| Compound | Space group | Case | Functional | Remark | Result |
|---|---|---|---|---|---|
| α-cristobalite SiO$_2$(101) surface with a single-silanol density of 4.9 nm⁻² | - | reaction O-H* + ZrCl4 → O-ZrCl3* + HCl (first ligand exchange), 1.63 nm² supercell | RPBE//r2SCAN+rVV10 | r2SCAN+rVV10 missed its lab check on barriers; a lower path may exist; the saddle may be that of another motion | activation barrier (largest rise from a minimum to a saddle) 0.56 eV; transition-state energy (relative to the separated reactants) 0.75 eV |
| NbC | Fm-3m | Mn interstitial | PBEsol on r2SCAN geometries | - | magnetic moment of Mn 0 μB |
| α-Al$_2$O$_3$ | R-3c | C interstitial, lowest-energy configuration for each charge state | r2SCAN meta-GGA | a doubtful state; not checked against measurements | relaxation volume (charge -1, Fermi level at the valence band top) 12.8 Å³; relaxation volume (charge -1, Fermi level at the conduction band bottom) 4.9 Å³ |
| In-Ga-O in the amorphous phase (In:Ga at. ratio 1:5) | - | O atom (neighbours Ga at 1.84 Å (which has 4 O), Ga at 1.86 Å (5 O), Ga at 1.93 Å (4 O); 2.46 Å from the defect) at an O vacancy with two H 3.9 and 4.1 Å away (charge 0; as two H on metals; the missing O was bonded to 3 Ga; the metals nearest to the vacant site are Ga at 2.1 Å, Ga at 2.1 Å, Ga at 2.8 Å, Ga at 2.9 Å and Ga at 2.9 Å) | HSE06 ΔSCF on r2SCAN geometries | not checked against measurements; a learned potential made the glass; includes a lasting rearrangement of the glass | core-level O 1s binding-energy shift (relative to its element's mean in the defect-free film) -0.29 eV |
| SiC | F-43m | B interstitial at the C-core Lomer dislocation, Burgers vector 1/2⟨110⟩, line along ⟨110⟩, glide plane (001), core structure: 5/7 ring, one defect per 12.3 Å of line | r2SCAN meta-GGA | the crystal between the cell's cores is strongly sheared | distance from B to its nearest atom (at the core, charge +1) 1.38 Å; Löwdin charge of B (at the core, charge +1) 0.34 e; distance of its best site from the core's centre (charge +1) 0.2 Å; excess Voronoi volume of its best site in the clean core (charge +1) -0.8 % |
| a single Re adatom on bare NiSi(010), in the setting Pnma, whose b is the shortest axis | - | - | r2SCAN+rVV10 | probably depends on the cell's size; the thin slab distorts; the surface is metastable, as it has a lower form | distance to the nearest Si atom (at its lowest site) 2.31 Å; height above the clean surface's outermost atom (at its lowest site) 0.54 Å; Bader charge (at its lowest site) -0.79 e; magnitude of its Hirshfeld spin moment (at its lowest site) 0.00 μB |
| wurtzite-phase Al$_{0.67}$Sc$_{0.33}$N (0001) layer between two grounded Ti-terminated TiN (111) contacts | - | 8 cation planes thick, ordered alloy with zigzag chains of the rarer cation, rock-salt TiN strained to fit the film, abrupt single-domain model, with Ru in place of the metal of the electrode's first plane at its top interface, polarized toward the top interface, planes counted from the interface that the polarization points away from | r2SCAN+rVV10 | not checked against measurements; the electrode is strained by up to 5.6% | density of states at the Fermi level in cation plane 1 0.091 per eV per cation; density of states at the Fermi level in cation plane 2 0.011 per eV per cation; density of states at the Fermi level in cation plane 3 0.0013 per eV per cation; density of states at the Fermi level in cation plane 4 0.00014 per eV per cation; density of states at the Fermi level in cation plane 5 0.00011 per eV per cation; density of states at the Fermi level in cation plane 6 0.00025 per eV per cation |
| all-amorphous Al$_2$O$_3$-on-In$_3$GaZn$_2$O$_8$ stack | - | O atom (bonded to 3 Al at 1.79 to 1.92 Å; 2.7 Å from the defect's centre; 5.4 Å into the amorphous Al2O3 from the other interface) at an O vacancy with added F (charge +1; 5.1 Å into the amorphous Al2O3 from the interface) in a stack | r2SCAN ΔSCF on HSE06 geometries | atoms' shifts narrowly missed their lab check; one small model of the interface | core-level O 1s binding-energy shift (relative to the same atom without the defect) 0.82 eV |
| HfS2 | P-3m1 | 1T polytype, in shear on (0001) along [-1100], other stresses relaxed | optB88-vdW | the indices depend on the axes' setting, which may be turned 180° about c from the usual one | true shear stress (at 1.4% shear strain) 0.14 GPa; true shear stress (at 3.5% shear strain) 0.36 GPa; true shear stress (at 7% shear strain) 0.67 GPa; true shear stress (at 10.5% shear strain) 0.84 GPa; true shear stress (at 12.2% shear strain) 0.86 GPa; true shear stress (at 14% shear strain) 0.85 GPa |
| HfSiO$_4$ | I4$_1$/amd | N dopant on an O site, total magnetic moment 1 μB for q = +4 and 2 μB for q = +3 | r2SCAN meta-GGA | it has rearranged away from the named sites; the same atoms are lower as another defect; one charge is never the lowest (negative U); the spin is unsure; one vibration describes it poorly; from an extrapolated curve; such barriers missed their lab check, and real ones can be far lower | classical capture barrier from the configuration-coordinate curves (hole capture at charge +3) 1.60 eV |
| Ta(CH$_3$)$_3$Cl$_2$(a) → Ta(CH$_3$)$_3$Cl(a) + Cl(a) on Si-terminated TaSi$_2$(10-12) predosed to a coverage of 17.7 Ta atoms/nm² | - | supercell area of 1.53 nm² | harmonic transition-state theory on r2SCAN+rVV10//rev-vdW-DF2 | the same calculation in rev-vdW-DF2 missed its lab check on clean surfaces' barriers; the layer has a lower arrangement that the search missed; the barrier may be far too high, as the path may not begin at the reactant's lowest pose; the surface itself rearranges; may be too fast, as any rise to the separated fragments isn't counted | log10 of the reaction probability per collision from the gas (300 °C) 0.0 |
| Br-doped wurtzite CdS (P6₃mc) with Br on 2.78% of the S sites (5.5×10²⁰ cm⁻³) | - | non-SOC calculation, ordered array of charge-neutral dopants, undoped r2SCAN+rVV10 cell parameters | LAK on r2SCAN geometries | not checked against measurements | Fermi level above the conduction band edge 0.878 eV |
| clean (001)-oriented C54 TiSi$_2$ surface | - | F atom (bonded to Ti of the surface) of reacted CF (split into C (on Si and Ti) and F (on Ti)), at a coverage of 0.64/nm² | RPBE ΔSCF on r2SCAN+rVV10 geometries | not checked against measurements; the thin slab distorts; the surface is metastable, as it has a lower form; other products may be lower | core-level F 1s binding-energy shift (relative to F bonded to H in gaseous HF, after adding the adsorbate-free surface's work function) -6.95 eV |
| HfZrO4 | Pc | N on O's site, on the O site with 2 Hf + 2 Zr neighbours at a mean 2.19 Å, net spin 1 μB at charge +6 and 0 μB at charge +5 | HSE06 hybrid DFT | it has rearranged away from the named sites; one charge is never the lowest (negative U); an unsure charge correction; a lower structure may be missing; such values missed their lab check | relaxation energy (charge +6, from the geometry of charge +5) 0.96 eV; Huang Rhys factor (charge +6, from the geometry of charge +5) 31; effective phonon energy (charge +6, along the +6/+5 configuration coordinate) 25 meV; effective phonon energy (charge +5, along the +6/+5 configuration coordinate) 27 meV |
| gaseous CoH2Cl | - | name: chlorodihydridocobalt | binary-encounter-Bethe (BEB) theory on G0W0 levels//ωB97X-D3(BJ) | not checked against measurements; a ground state's spin is unsure; a species has a lower, rearranged form | total electron-impact ionization cross section at 100 eV 7.81 Å²; total electron-impact ionization cross section at 200 eV 6.88 Å²; total electron-impact ionization cross section at 500 eV 4.48 Å²; total electron-impact ionization cross section at 1000 eV 2.85 Å² |
| Cl/Rh(100) with 7.0 Cl atoms nm⁻² adsorbed on the originally clean surface | - | 1.15 nm² supercell | RPBE//r2SCAN+rVV10 | r2SCAN+rVV10 missed its lab check on level shifts; r2SCAN+rVV10's magnetism here may be an artefact | work function 4.58 eV; change in work function from the unmodified surface -0.34 eV |
| rhombohedral LaAlO$_3$ | R-3c | Mo interstitial, Δμ$_i$ = 0 for all elements, relative to the elemental phases | HSE06 hybrid DFT | a lower state may be missing; the guest may have taken a host atom's site; a hybrid suits this metal reservoir poorly; not checked against measurements | formation energy with Fermi level at valence band top (charge +5) -4.30 eV; formation energy with Fermi level at valence band top (charge +4) -2.29 eV |
| clean Cu$_2$O(111) slab | - | N atom (bonded to 2 C, and to Cu of the surface) of intact adsorbed pyridine, at a coverage of 0.81/nm² | r2SCAN on r2SCAN+rVV10 geometries | another termination may be more stable; the surface is metastable, as it has a lower form; includes a rearrangement of the slab | Bader charge of N (ground state) -1.30 e |
| amorphous oxide with a metal composition of In:Ga:Zn = 1:2:1 | - | In atom (bonded to 6 O; 3.51 Å from the defect) at interstitial H (charge +1; as a hydroxyl; nearest metals Ga at 2.4 Å, Zn at 2.6 Å, Ga at 2.7 Å, Ga at 3.3 Å and In at 3.4 Å) | r2SCAN meta-GGA | not checked against measurements; a learned potential made the glass; without the cell's charged background, about 0.2 eV higher per unit of positive charge; with the core hole its sign may differ | initial-state In 1s binding-energy shift (relative to its element's mean in the defect-free film) 0.28 eV; initial-state In 1s binding-energy shift (relative to the same atom without the defect) 0.12 eV |
| tetragonal PbTiO$_3$(001) film (space group P4mm) between two short-circuited RuO$_2$-terminated SrRuO$_3$(001) electrodes | - | 17-cation-plane film, PbO termination, cubic perovskite SrRuO$_3$ electrodes coherently strained to the film, sharp single-domain model, top terminal cation plane fully Ca-substituted, polarization up, planes numbered from the bottom (the interface P points away from) | r2SCAN+rVV10 | not checked against measurements | density of states at the Fermi level in cation plane 13 4.1e-05 per eV per cation; density of states at the Fermi level in cation plane 14 0.00097 per eV per cation; density of states at the Fermi level in cation plane 15 0.0023 per eV per cation; density of states at the Fermi level in cation plane 16 0.031 per eV per cation; density of states at the Fermi level in cation plane 17 0.076 per eV per cation |
| Ni$_2$Al$_3$ | P-3m1 | freestanding [10-10]-oriented nanowire, 0.47 nm in diameter,, 9 atoms per unit cell, composition Al$_5$Ni$_4$ | r2SCAN meta-GGA | partly reconstructed from the ideal cut; magnetic here, unlike the bulk, perhaps spuriously; functionals differ widely on its moments; its moments gain little, and may vanish with more k-points | density of states at the Fermi level 0.438 states/(eV atom) |
| amorphous Ga-Zn oxide (Ga:Zn = 1:1) | - | Zn atom (bonded to 4 O; 3.06 Å from the defect) at an O vacancy with one H 2.2 Å away (charge -1; as H on metal; the missing O was bonded to 1 Ga and 3 Zn; the metals nearest to the vacant site are Zn at 1.5 Å, Zn at 1.9 Å, Zn at 2.1 Å, Ga at 2.3 Å and Ga at 3.4 Å) | LAK on r2SCAN geometries | such values missed their lab check; a learned potential made the glass; the structure isn't a minimum in HSE06; metals trap two of the electrons; the sign means little, as η is near 1 | quadrupole coupling C_Q of ⁶⁷Zn 21.6 MHz |
| Al(C$_2$H$_5$)$_3$(ads) → Al(C$_2$H$_5$)$_2$(ads) + C$_2$H$_5$(ads) on Al/Cu-terminated θ CuAl$_2$(101) | - | - | RPBE//rev-vdW-DF2 | this method puts whole depositions too far uphill | reaction energy (each species adsorbed separately) -0.51 eV |
| Ga-Zn-O in the amorphous phase (Ga:Zn at. ratio 5:1) | - | O atom (neighbours Ga at 1.81 Å (which has 4 O), Ga at 1.89 Å (5 O), Ga at 2.03 Å (5 O); 2.26 Å from the defect) at an O vacancy (charge +2; the missing O was bonded to 3 Ga; nearest metals Ga at 2.2 Å, Ga at 2.5 Å, Ga at 2.6 Å, Ga at 3.1 Å and Zn at 3.1 Å), 1 eV line broadening, absolute energy scale set by the measured peak of ZnO | r2SCAN with half a core hole | such values missed their lab check; a learned potential made the glass | onset of the O K-edge absorption (where the cross-section reaches 0.25 Mb) 532.43 eV; centroid of the O K-edge absorption (over 528 to 548 eV) 539.57 eV; peak energy of the O K-edge absorption (1st of 3 peaks) 534.7 eV; peak energy of the O K-edge absorption (2nd of 3 peaks) 541.3 eV; peak energy of the O K-edge absorption (3rd of 3 peaks) 545.7 eV |